Simulation summary

r2SCAN meta-GGA run on 4H-silicon carbide, F–O complex (Fᵢ–Oᵢ), 4H polytype, charge +1, Cs symmetry, atom: the defect's F, with 1 C and 1 Si as neighbours finished: highest local vibrational mode (LVM) frequency with only this atom allowed to move = 624 cm-1, ν̃_E (intermediate-stiffness axis, all other atoms fixed) = 500 cm-1, Einstein wavenumber along the softest principal axis (all other atoms fixed) = 439 cm-1
r2SCAN meta-GGA run on alpha-quartz SiO2 (P3221), B on Si's site next to S on O's site, charge +2, C1 symmetry, atom: the defect's B, with 3 O as neighbours finished: highest local vibrational mode (LVM) frequency with only this atom allowed to move = 1258 cm-1, ν̃_E (intermediate-stiffness axis, all other atoms fixed) = 832 cm-1, Einstein wavenumber along the softest principal axis (all other atoms fixed) = 566 cm-1